[r²SCAN] Rh4Nb4AsP3 (space group Pm, #6): transverse sound velocity v_t of the polycrystalline aggregate = 3.078 km s⁻¹, Θ_D (elastic) = 421.9 K
[MACE-MPA-0 (machine-learned potential)] GaAl2WHf2 (space group C2/m, #12): transverse sound velocity v_t of the polycrystalline aggregate = 2.752 km s⁻¹, Θ_D (elastic) = 353.9 K
[PET-OMat-S (machine-learned potential)] AuIrV3Nb3 (space group R3, #146): transverse sound velocity v_t of the polycrystalline aggregate = 2.670 km s⁻¹, Θ_D (elastic) = 354.3 K
[PET-OMat-S (machine-learned potential)] Zr2Ag2In3Sn (space group Fmmm): transverse sound velocity v_t of the polycrystalline aggregate = 2.204 km s⁻¹, Θ_D (elastic) = 264.5 K
[PET-OMat-S (machine-learned potential)] Al4PtCo3 (space group Im-3m, #229): transverse sound velocity v_t of the polycrystalline aggregate = 2.539 km s⁻¹, Θ_D (elastic) = 366.4 K
[MACE-MPA-0 (machine-learned potential)] Ca2Pd3RhGe2P2 (space group C2): transverse sound velocity v_t of the polycrystalline aggregate = 2.199 km s⁻¹, Θ_D (elastic) = 281.6 K
[GGA-PBEsol] Ga5CuCo4 (space group P4/mmm, #123): transverse sound velocity v_t of the polycrystalline aggregate = 2.722 km s⁻¹, Θ_D (elastic) = 399.5 K
[PET-MAD-S 1.6 (machine-learned potential)] CsKPb2Br6 (space group Amm2): transverse sound velocity v_t of the polycrystalline aggregate = 1.261 km s⁻¹, Θ_D (elastic) = 126.3 K
[GGA-PBEsol] WSiGe (space group P3212): transverse sound velocity v_t of the polycrystalline aggregate = 3.421 km s⁻¹, Θ_D (elastic) = 467.3 K
[PET-OMat-S (machine-learned potential)] Fe3Ru6TiHf2C3 (space group C2/m, #12): transverse sound velocity v_t of the polycrystalline aggregate = 3.793 km s⁻¹, Θ_D (elastic) = 538.0 K
[PET-OMat-S (machine-learned potential)] Rh6CrReAs8 (space group Cm): transverse sound velocity v_t of the polycrystalline aggregate = 2.473 km s⁻¹, Θ_D (elastic) = 328.0 K
[PET-OMat-S (machine-learned potential)] Li4RbK3Te4 (space group I4mm, #107): transverse sound velocity v_t of the polycrystalline aggregate = 1.898 km s⁻¹, Θ_D (elastic) = 199.3 K
[PET-OMat-S (machine-learned potential)] Ti3TaP4 (space group C2, #5): transverse sound velocity v_t of the polycrystalline aggregate = 3.614 km s⁻¹, Θ_D (elastic) = 479.0 K
[MACE-MPA-0 (machine-learned potential)] Rh4Co4Ru (space group Cm, #8): transverse sound velocity v_t of the polycrystalline aggregate = 3.387 km s⁻¹, Θ_D (elastic) = 478.1 K
[GGA-PBEsol] V4Ru3Co (space group P4/mmm): transverse sound velocity v_t of the polycrystalline aggregate = 2.995 km s⁻¹, Θ_D (elastic) = 429.9 K
[MACE-MPA-0 (machine-learned potential)] Pd2PtAgO6 (space group Cmmm): transverse sound velocity v_t of the polycrystalline aggregate = 2.458 km s⁻¹, Θ_D (elastic) = 359.3 K